compound, symmetry, case, functional, remark, result
SrPtSb, P-6m2, r2SCAN structure, r2SCAN + spin-orbit coupling + Boltzmann transport with a constant mean free path, "not checked against measurements; without dispersion, so weakly bound layers or chains may lie too far apart", "relative resistivity change in a transverse magnetic field (orbital effect, averaged over three axes, B times mean free path of 100 T nm) 0.24 %; relative resistivity change in a transverse magnetic field (orbital effect, averaged over three axes, B times mean free path of 1000 T nm) 9.0 %; longitudinal Lorentz-force magnetoresistance Δρ/ρ0 (three-axis mean, B × mean free path = 100 T nm) 0.036 %; longitudinal Lorentz-force magnetoresistance Δρ/ρ0 (three-axis mean, B × mean free path = 1000 T nm) 2.1 %"
gas-phase ion-pair formation e⁻ + SnMe3(CH2tBu) → SnMe3⁻ + CH2tBu⁺ (rearranged) + e⁻, -, -, ωB97M-V//ωB97X-D3(BJ), not checked against measurements, thermodynamic threshold (T = 0 K) 7.72 eV
B19 WIr, Pmma, -, RPBE, not checked against measurements, "ballistic-limit conductance per cross-sectional area, current crossing the (001) plane 0.774 ×10¹⁵ S/m²; ballistic-limit conductance per cross-sectional area, current crossing the (100) plane 0.992 ×10¹⁵ S/m²; ballistic-limit conductance per cross-sectional area, current crossing the (010) plane 0.981 ×10¹⁵ S/m²; ballistic-limit conductance per cross-sectional area, current crossing the (110) plane 1.03 ×10¹⁵ S/m²; ballistic-limit conductance per cross-sectional area, current crossing the (101) plane 0.939 ×10¹⁵ S/m²; ballistic-limit conductance per cross-sectional area, current crossing the (011) plane 0.970 ×10¹⁵ S/m²"
Hf(OiPr)4 adsorbed on amorphous SiO2 with 4.1 F per nm², -, "coverage 0.69 per nm², intact", r2SCAN+rVV10, "one small patch, and a learned potential made the glass; the surface is metastable, as it has a lower form", "surface deformation energy 3.48 eV; distortion energy of the adsorbate, E_dist,ads 1.45 eV; adsorbate-surface interaction energy E_int at the adsorbed geometry -6.29 eV; nonlocal dispersion contribution to the adsorption energy -0.77 eV"